{"compound": "NbVO4", "space_group": "Cmmm, #65", "system": "+2.25% [001] uniaxial strain", "method": "HSE", "magnetic moment per atom [μ_B/atom]": 0.33}
{"compound": "LuVMo2", "space_group": "P2/m, #10", "method": "SevenNet-l3i5 (machine-learned potential)", "formation enthalpy [eV per atom]": 0.27}
{"compound": "HfZrGe2O8", "space_group": "I-4, #82", "system": "-0.75% equibiaxial strain in (001)", "method": "HSE06@PBE", "calculated lowest direct bandgap [eV]": 6.024}
{"compound": "Ge2C3", "space_group": "R-3m, #166", "system": "pressure: 4.5 GPa", "method": "rVV10", "lattice constant a [angstrom]": 2.874, "unit-cell edge length c [angstrom]": 46.62, "mass per unit volume [g cm⁻³]": 5.415, "average nearest-neighbor distance [angstrom]": 1.781, "minimum first-shell coordination distance d_min of Ge [angstrom]": 1.919, "longest Ge bond length in the first coordination shell [angstrom]": 2.528}